Q: What does BEEF-vdW give for TaMoRu5Co (I4mm, No. 107) (remark: doubtful: it includes the strain energy of another functional's geometry)?
A: The heat of formation is -0.1 eV atom⁻¹.

Q: What does SevenNet-l3i5 (machine-learned potential) give for La2Rh2Pd (P4/mbm, No. 127)?
A: The heat of formation is -0.7 eV atom⁻¹.

Task: estimate the LDA result for InAlS3 (R3c).
Answer: heat of formation -1.0 eV atom⁻¹

Task: estimate the r²SCAN+rVV10 result for TiCrMnAl (F-43m, No. 216) (remark: doubtful: it includes the strain energy of another functional's geometry).
Answer: heat of formation -0.2 eV atom⁻¹

Q: What does PBEsol give for Cu8Sn (I4/mmm, No. 139)?
A: The heat of formation is 0.0 eV atom⁻¹.

Q: What does PBEsol give for CuPd6AuSn4 (P-3m1, No. 164)?
A: The heat of formation is -0.4 eV atom⁻¹.

Q: What does optB86b-vdW give for PtZn3 (Pmmn, No. 59) (remark: doubtful: it includes the strain energy of another functional's geometry)?
A: The heat of formation is -0.4 eV atom⁻¹.

Task: estimate the LDA result for Pb3CdS2Te2 (Pm) (remark: doubtful: it includes the strain energy of another functional's geometry).
Answer: heat of formation -0.4 eV atom⁻¹

Task: estimate the MS1 result for Ga4Al4AsPSb6 (Cm, No. 8) (remark: doubtful: it includes the strain energy of another functional's geometry).
Answer: heat of formation -0.2 eV atom⁻¹

Q: What does MACE-MPA-0 (machine-learned potential) give for In3P2Sb (Cm)?
A: The heat of formation is -0.2 eV atom⁻¹.

Q: What does vdW-DF-C09 give for Cu2Al4AsPSe4 (C222, No. 21)?
A: The heat of formation is -0.5 eV atom⁻¹.

Q: What does PBEsol give for YRu4As6P6 (R-3, No. 148)?
A: The heat of formation is -0.6 eV atom⁻¹.

Task: estimate the HSE06 result for Ag3Zn4Al4 (P-1, No. 2) (remark: doubtful: it includes the strain energy of another functional's geometry).
Answer: heat of formation 0.0 eV atom⁻¹

Q: What does MACE-MPA-0 (machine-learned potential) give for SnSi3C2Ge2 (P3m1, No. 156)?
A: The heat of formation is 0.4 eV atom⁻¹.

Q: What does HSE06 give for Ge2Bi2Se5 (Cm, No. 8) (remark: doubtful: it includes the strain energy of another functional's geometry)?
A: The heat of formation is -0.3 eV atom⁻¹.

Q: What does SevenNet-l3i5 (machine-learned potential) give for LiYF4 (I41/a, No. 88)?
A: The heat of formation is -3.8 eV atom⁻¹.